Computed values

Compound	Space group	System	Theory	Remark	Result
Hf-Al-Ga compound HfAl2Ga	F222	-	DFT-LDA	-	reflectivity at 589 nm 49.70 %; n at 589 nm 4.916; n at 193 nm 0.986; Im(ñ) at 193 nm 2.796
zinc cadmium selenide (ZnCdSe2)	Pmn21	-	HSE	doubtful: the k-mesh, or the interpolation on it, may be too coarse	reflectivity at 589 nm 19.85 %; n at 589 nm 2.606; Im(ñ) at 589 nm 0.049
hafnium scandium arsenide (HfScAs)	Pmm2	-	TPSS	-	reflectivity at 589 nm 46.15 %; n at 589 nm 2.990; n at 193 nm 1.737; Im(ñ) at 193 nm 2.425
HfTi2Ir2PdZnIn2	Amm2	-	r²SCAN	-	reflectivity at 589 nm 54.73 %; n at 589 nm 3.572; Im(ñ) at 589 nm 3.265; n at 193 nm 1.474; Im(ñ) at 193 nm 2.262
Mg4HfZr3Rh4Ga4	P-43m	-	MS0	doubtful: the k-mesh, or the interpolation on it, may be too coarse	reflectivity at 589 nm 44.75 %; n at 589 nm 3.209; Im(ñ) at 589 nm 2.349
zirconium titanium oxide (ZrTi5O8)	Cmmm	-	r²SCAN	-	reflectivity at 589 nm 80.87 %; n at 589 nm 0.563; Im(ñ) at 589 nm 3.053; n at 193 nm 2.213; Im(ñ) at 193 nm 0.455
hafnium titanium nitride (HfTiN2)	I41/amd	neutral Ti-site vacancy, calculated in a cell of 32 atoms	r²SCAN	-	reflectivity at 589 nm 62.86 %; n at 589 nm 0.594; Im(ñ) at 589 nm 1.964; n at 193 nm 2.337; Im(ñ) at 193 nm 1.513
Au3Ag	Pmm2	-	GGA-PBEsol	-	reflectivity at 589 nm 68.72 %; n at 589 nm 1.133; Im(ñ) at 589 nm 3.152; n at 193 nm 1.439; Im(ñ) at 193 nm 1.350
calcium magnesium aluminum nitride (CaMg2Al2N4)	Cm	-	HSE06+BSE	-	reflectivity at 589 nm 16.21 %; n at 589 nm 2.348
AgCl4	C2/m	-	rev-vdW-DF2	-	reflectivity at 589 nm 7.908 %; n at 589 nm 1.459; Im(ñ) at 589 nm 0.539; n at 193 nm 2.259; Im(ñ) at 193 nm 0.294
Li-Ag compound Li4Ag3	I4/mmm	-	revTPSS	-	reflectivity at 589 nm 87.08 %; n at 589 nm 0.582; Im(ñ) at 589 nm 3.938; n at 193 nm 0.754; Im(ñ) at 193 nm 1.214
silver aluminium sulfide	P3m1	Ca at the Ag position, 25% Ca doping	LAK	-	reflectivity at 589 nm 16.97 %; n at 589 nm 2.393; Im(ñ) at 589 nm 0.126; n at 193 nm 2.745; Im(ñ) at 193 nm 1.621
hafnium gold silicide (Hf2AuSi2)	P4/mbm	-	GGA-PBEsol	-	reflectivity at 589 nm 49.26 %; n at 589 nm 3.783; Im(ñ) at 589 nm 2.635; n at 193 nm 1.880; Im(ñ) at 193 nm 2.505
cesium rubidium sodium arsenide (Cs2RbNa15As6)	P31m	-	GGA-PBEsol	-	reflectivity at 589 nm 34.69 %; n at 589 nm 2.987; Im(ñ) at 589 nm 1.548; n at 193 nm 0.699; Im(ñ) at 193 nm 1.170
Al-In-Cu compound Al3InCu2	Fmm2	-	GGA-PBEsol	-	reflectivity at 589 nm 76.33 %; n at 589 nm 3.034; Im(ñ) at 589 nm 5.915; n at 193 nm 0.495; Im(ñ) at 193 nm 2.086
Co-Ag-Al compound CoAg3Al4	C222	-	TASK	-	reflectivity at 589 nm 66.04 %; n at 589 nm 3.199; Im(ñ) at 589 nm 4.477; n at 193 nm 0.874; Im(ñ) at 193 nm 2.033
hafnium scandium arsenide (HfSc7As4)	I-42m	-	MS-B86bl	-	reflectivity at 589 nm 40.04 %; n at 589 nm 2.914; Im(ñ) at 589 nm 2.030; n at 193 nm 1.556; Im(ñ) at 193 nm 2.304
CoNi2Si3	P4/mmm	-	WC	-	reflectivity at 589 nm 52.59 %; n at 589 nm 2.531; Im(ñ) at 589 nm 2.981; n at 193 nm 2.823; Im(ñ) at 193 nm 3.870
Be8S7O	Imm2	-	HSE06+BSE	-	reflectivity at 589 nm 15.87 %; n at 589 nm 2.325
Zn4STe3	Cm	-	LC-ωPBE	-	reflectivity at 589 nm 13.59 %; n at 589 nm 2.168; Im(ñ) at 589 nm 0.000; n at 193 nm 2.729; Im(ñ) at 193 nm 0.083
strontium phosphide (SrP3)	C2/m	-	r²SCAN	-	reflectivity at 589 nm 33.48 %; n at 589 nm 3.650; Im(ñ) at 589 nm 0.571; n at 193 nm 2.083; Im(ñ) at 193 nm 2.283
La-Pd-Pt-Al compound La2Pd5Pt3Al6	Pm	-	rSCAN	-	reflectivity at 589 nm 60.53 %; n at 589 nm 1.724; Im(ñ) at 589 nm 3.171; n at 193 nm 1.630; Im(ñ) at 193 nm 1.591
In-Sn-Ga-Bi compound In4Sn2GaBi	P-4m2	-	r²SCAN	-	reflectivity at 589 nm 85.18 %; n at 589 nm 1.749; Im(ñ) at 589 nm 6.297; n at 193 nm 0.233; Im(ñ) at 193 nm 1.940
stannite copper cadmium germanium selenide	-	-	GGA-PBEsol	-	reflectivity at 589 nm 27.46 %; n at 589 nm 2.978; Im(ñ) at 589 nm 0.771; n at 193 nm 2.038; Im(ñ) at 193 nm 2.088
MoCu5	P2/m	-	GGA-PBEsol	-	reflectivity at 589 nm 52.80 %; n at 589 nm 3.575; Im(ñ) at 589 nm 3.060; n at 193 nm 1.532; Im(ñ) at 193 nm 1.907
NbWMo2Si2Ge6	Imm2	-	r²SCAN	-	reflectivity at 589 nm 56.25 %; n at 589 nm 5.562; Im(ñ) at 589 nm 2.792; n at 193 nm 2.650; Im(ñ) at 193 nm 3.635
TlLaCu2Cl6	R-3	-	DD-RSH-CAM	-	reflectivity at 589 nm 6.826 %; n at 589 nm 1.707; Im(ñ) at 589 nm 0.000; n at 193 nm 2.039; Im(ñ) at 193 nm 0.000
Ga5N3Se2S	Pmm2	-	OFR2	-	reflectivity at 589 nm 25.64 %; n at 589 nm 3.013; Im(ñ) at 589 nm 0.323; n at 193 nm 2.259; Im(ñ) at 193 nm 2.165
SnGe2Si2C	Cm	-	N12	-	reflectivity at 589 nm 41.57 %; n at 589 nm 4.310; Im(ñ) at 589 nm 1.144; n at 193 nm 1.022; Im(ñ) at 193 nm 2.663
SrAu4In	F-43m	K substituting for Sr, 12.5% K	GGA-PBEsol	-	reflectivity at 589 nm 65.21 %; n at 589 nm 1.905; Im(ñ) at 589 nm 3.669; n at 193 nm 1.329; Im(ñ) at 193 nm 1.514
Zn4SiGeO8	I-4	-	HSE06+BSE	-	reflectivity at 589 nm 9.207 %; n at 589 nm 1.871
Ag4TeSe3S2	Cm	-	BEEF-vdW	-	reflectivity at 589 nm 48.07 %; n at 589 nm 2.981; Im(ñ) at 589 nm 2.667; n at 193 nm 1.187; Im(ñ) at 193 nm 1.487